Formula; System; Method; Remark; Result
the aqueous oxidation of the Si-Si bond of SiH3-SiH3 (a cluster model of silicon) by HO2⁻; 4 further explicit waters, etchant at 1 mol/L, multistep oxidation; ωB97M-V/SMD//B3LYP-D4; "this method missed its lab check; the change with temperature is unreliable"; "Gibbs free energy barrier at 80 °C (largest rise from the reactants or any preceding minimum) 67.6 kJ mol⁻¹; log10 of the Eyring rate constant per bond (s⁻¹) at 80 °C and 1 M etchant 2.9"
aqueous oxidation of the Si-H bond of SiH2(CH3)-H (a cluster model of hydrogen-rich SiC or SiCO) by HO2⁻; with 3 extra water molecules treated explicitly, 1 mol L⁻¹ etchant, oxidation via a multistep mechanism; ωB97M-V/SMD//B3LYP-D4; "this method missed its lab check; the change with temperature is unreliable"; "Gibbs free energy barrier at 80 °C (largest rise from the reactants or any preceding minimum) 96.2 kJ mol⁻¹; log10 of the Eyring rate constant per bond (s⁻¹) at 80 °C and 1 M etchant -1.4"
the aqueous cleavage of the Sn-O bond of Sn(OH)F2-OSn(OH)3 (a cluster model of SnO2) by HF2⁻; 3 further explicit waters, etchant at 1 mol/L, a path on which the metal first binds the new group; ωB97M-V/SMD//B3LYP-D4; "this method missed its lab check; the change with temperature is unreliable; the metal has fewer neighbors than in many solids, so may react far more easily than its film; the metal may hold too few waters; ωB97M-V's barriers on metals are below measured ones; forms with a further bridge, which can be much lower, were left out"; "Gibbs free energy barrier at 80 °C (largest rise from the reactants or any preceding minimum) 78.7 kJ mol⁻¹; log10 of the Eyring rate constant per bond (s⁻¹) at 80 °C and 1 M etchant 1.2"
oxidation of the Si-Si bond in the silicon cluster model Si(SiH3)2F-SiH3 by aqueous H2O2/HCl; extra explicit H2O: 3, etchant: 1 M and preassociated, oxidation: single-step; ωB97M-V/SMD//B3LYP-D4; "this method missed its lab check; the change with temperature is unreliable"; "Gibbs free energy barrier at 80 °C (largest rise from the reactants or any preceding minimum) 114.1 kJ mol⁻¹; log₁₀(k_TST/s⁻¹) per bond (80 °C, [preassociated etchant] = 1 M) -4.0"